DFT results

Formula & Case & Theory & Remark & Energy referenced to the AbA Ba stacking configuration [meV per unit cell] & d$_{int}$ (distance between the layers' facing atomic planes) [Å] & Electrostatic potential offset between vacuum plateaus (top minus bottom) [mV] \\
\hline
bilayer of boron phosphide on MoSSe (S-Mo-Se from the bottom) midway between AbA Ba and AbA Cb stacking & sites lettered from the bottom, anions in capitals, strained to a common lattice & LDA & not checked against measurements & -4.07 & 3.428 & 865.6 \\